Simulation summary

With r²SCAN, we obtain for B impurity at the Sigma 11 (113) symmetric tilt boundary about [11̄0] in fcc Ag (Ag substitutional site, 2.4 Å off the boundary plane, 1 solute/0.70 nm²) (remark: this method missed its lab check; the solute relaxes over 1 Å off that site) a segregation energy relative to an interstitial site in bulk Ag (negative = favorable segregation) of 0.57 eV.